Within r²SCAN's bands and phonons, by Fröhlich's formula, double perovskite Sr₂CdTeO₆ is found to have a Fröhlich parameter max(αe, αh) of 5.5.
Within r²SCAN's bands and phonons, by Fröhlich's formula, SrAuO₂ [No. 12] is found to have a Fröhlich parameter max(αe, αh) of 2.8.